With DFT (PBEsol), we obtain for Hf4GaSn (P4/mcc) (1:1 superlattice) an average DOS within approximately ±0.4 eV of the Fermi level of 0.823 states/eV per atom.

With r2SCAN meta-GGA, we obtain for Y2Co3RuSi2Ge2 (Pmm2) (1:1 superlattice) an average DOS within approximately ±0.4 eV of the Fermi level of 0.512 states/eV per atom and a spin polarisation in the vicinity of the Fermi level of 13.16 %.

Calculations on CdHgSn2Se2 (Pccm) (1:1 superlattice) with SCAN (remark: doubtful) yield an average DOS within approximately ±0.4 eV of the Fermi level of 0.161 states/eV per atom.

With r2SCAN meta-GGA, we obtain for Ru3AsP (P3m1) (1:1 superlattice) an average DOS within approximately ±0.4 eV of the Fermi level of 0.595 states/eV per atom.

With WC, we obtain for Mo2FeCoIr4 (Pmmm) (1:1 superlattice) an average DOS within approximately ±0.4 eV of the Fermi level of 0.883 states/eV per atom.

Calculations on TlInSn2Bi2 (Pm) (1:1 superlattice) with optB86b-vdW (remark: doubtful) yield an average DOS within approximately ±0.4 eV of the Fermi level of 0.477 states/eV per atom.

Calculations on BaSi2 (P6/mmm) with rSCAN yield an average DOS within approximately ±0.4 eV of the Fermi level of 0.514 states/eV per atom.

With DFT (PBEsol), we obtain for Nb2V2CrMoAl2 (Pm) (1:1 superlattice) (remark: doubtful: the average over energy may be far from the value at the Fermi level itself, and can even change the other way) an average DOS within approximately ±0.4 eV of the Fermi level of 1.169 states/eV per atom.